Calculations on the removal of one surface atom as GeH4(g) on initially bare Si0.5Ge0.5(100)-p(2×2) with buckled dimers after adsorption of 13.1 H per nm² (1.23 nm² surface cell) with RPBE//r2SCAN+rVV10 (remark: not checked against measurements; a rebuilt layer, which a real surface needn't reach; an upper bound; one random arrangement of the alloy) yield an energy cost of removal at the easiest site found, with any ligands abstracted from the surface of 0.15 eV.
Calculations on the removal of one surface atom as SiF4(g) on α-quartz SiO2(0001) with 9.7 F per nm², after adsorbing 5.6 HF per nm² (1.44 nm² cell) with RPBE//r2SCAN+rVV10 (remark: not checked against measurements; a rebuilt layer, which a real surface needn't reach; an upper bound) yield an energy cost of removal at the easiest site found, with any ligands abstracted from the surface of 0.15 eV.
With r2SCAN+rVV10, we obtain for the removal of one surface atom as SiI(g) on H-passivated 4H-SiC(0001), one H per surface Si, after H→I exchange of 6.1 atoms per nm² (0.98 nm² surface cell) (remark: not checked against measurements; an upper bound; on the hexagonally stacked one of this polytype's two terraces) an energy cost of removal at the easiest site found, with any ligands abstracted from the surface of 8.19 eV.
With HSE06//r2SCAN+rVV10, we obtain for the removal of one surface atom as H2O(g) on anatase TiO2(001) with 5.5 HCl per nm² adsorbed on the clean surface (1.28 nm² surface cell) (remark: not checked against measurements; a rebuilt layer, which a real surface needn't reach; an upper bound; the starting surface has a lower form) an energy cost of removal at the easiest site found, with any ligands abstracted from the surface of 0.90 eV.
Calculations on the removal of one surface atom as W(g) on tungsten (110) surface with a half-monolayer (2×1) oxygen overlayer in threefold hollow sites, after adsorption of 7.1 fluorine atoms per square nanometer (1.13 nm² surface cell) with rev-vdW-DF2//r2SCAN+rVV10 (remark: not checked against measurements; a rebuilt layer, which a real surface needn't reach; an upper bound) yield an energy cost of removal at the easiest site found, with any ligands abstracted from the surface of 8.26 eV.
With RPBE//r2SCAN+rVV10, we obtain for the removal of one surface atom as H2O(g) on amine-functionalized monoclinic HfO2(001) with 3.8 NH2/nm² and 3.8 OH/nm², both in bridging sites, after HF adsorption at 7.6 molecules/nm² (1.05 nm² surface cell) (remark: not checked against measurements; a rebuilt layer, which a real surface needn't reach; an upper bound; the starting surface has a lower form) an energy cost of removal at the easiest site found, with any ligands abstracted from the surface of 1.08 eV.
With rev-vdW-DF2//r2SCAN+rVV10, we obtain for the removal of one surface atom as NH3(g) on β-Si3N4 (10-10) facet taken from the bare state to a loading of 4.5 adsorbed HBr per nm² (1.32 nm² surface cell) (remark: not checked against measurements; a rebuilt layer, which a real surface needn't reach; an upper bound) an energy cost of removal at the easiest site found, with any ligands abstracted from the surface of 6.47 eV.
With rev-vdW-DF2//r2SCAN+rVV10, we obtain for the removal of one surface atom as CoO(g) on O/CoSi2(111) (Si-Co-Si trilayer termination) at 0.9 O nm⁻², from the clean surface (1.10 nm² surface cell) (remark: not checked against measurements; an upper bound) an energy cost of removal at the easiest site found, with any ligands abstracted from the surface of 7.16 eV.
With RPBE//r2SCAN+rVV10, we obtain for the removal of one surface atom as SiF2(g) on Si(111), each top Si atom capped by one F, after adsorption of 1.7 F nm⁻² (1.15 nm² surface cell) (remark: not checked against measurements; a rebuilt layer, which a real surface needn't reach; an upper bound) an energy cost of removal at the easiest site found, with any ligands abstracted from the surface of 1.39 eV.
With r2SCAN+rVV10, we obtain for the removal of one surface atom as ZrI4(g) on initially unpassivated ZrN(100) with iodine adsorbed to an areal density of 9.5 atoms/nm² (0.84 nm² surface cell) (remark: not checked against measurements; an upper bound) an energy cost of removal at the easiest site found, with any ligands abstracted from the surface of -0.39 eV.
Calculations on the removal of one surface atom as SrCl2(g) on rearranged form of hydroxylated tetragonal SrTiO3(001), SrO-ended, with OH that bridge two Sr and lattice OH, after adsorbing 3.3 HCl per nm² (1.21 nm² cell) with HSE06//r2SCAN+rVV10 (remark: not checked against measurements; a rebuilt layer, which a real surface needn't reach; an upper bound) yield an energy cost of removal at the easiest site found, with any ligands abstracted from the surface of 3.84 eV.
With RPBE//r2SCAN+rVV10, we obtain for the removal of one surface atom as GeF(g) on Ge(100)-(2×1):H (one H on each dimer atom) with 4.7 H per nm² replaced by F (1.28 nm² surface cell) (remark: not checked against measurements; an upper bound) an energy cost of removal at the easiest site found, with any ligands abstracted from the surface of 3.18 eV.